First-principles data

NiCa in Pnma
functional: DFT-r2SCAN
interband ε2 (3 eV): 9.7
interband ε2 (5 eV): 2.9

Sn2K2CsCl7 in Imm2
functional: r2SCAN+rVV10
quadrupole coupling size (K): 2.93 MHz
highest NQR line (K): 1.59 MHz
field gradient Vzz (Sn): -12.5 ×10²¹ V/m²
field gradient's asymmetry (Sn): 0.46

Pt2Fe in I4/mmm
functional: DFT-r2SCAN
magnetic moment: 1.29 μB/atom

La2Au3Ga4Ge in P-4m2
functional: DFT-r2SCAN
electrons per atom (filled shells, Ga 4s): 1.2
band centre from the Fermi level (filled shells, Ga 4s): -6.57 eV
electrons per atom (filled shells, Ga 4p): 2.2
band centre from the Fermi level (filled shells, Ga 4p): -3.29 eV
electrons per atom (filled shells, Ge 4s): 1.4
band centre from the Fermi level (filled shells, Ge 4s): -8.46 eV

Zn2Ag3 in C2/m
functional: DFT-r2SCAN
interband ε2 (3 eV): 7.6
interband ε2 (5 eV): 3.4

sodium monouranate (Na2UO4) in Pbca
functional: r2SCAN shifted to the HSE06 gap
refractive index at long wavelengths: 1.88
electronic permittivity: 3.55
refractive index at 589 nm: 1.93
birefringence at long wavelengths: 0.010
birefringence at 589 nm: 0.024
Abbe number: 26

Sn2Pd6Te in P-62m
functional: DFT-r2SCAN
electrons per atom (filled shells, Pd 4d): 9.4
band centre from the Fermi level (filled shells, Pd 4d): -3.22 eV
electrons per atom (filled shells, Sn 5s): 1.4
band centre from the Fermi level (filled shells, Sn 5s): -8.23 eV
electrons per atom (filled shells, Sn 5p): 2.6
band centre from the Fermi level (filled shells, Sn 5p): -4.05 eV

Y8CP3Te4 in R-3m
functional: r2SCAN+rVV10
formation energy: -1.64 eV/atom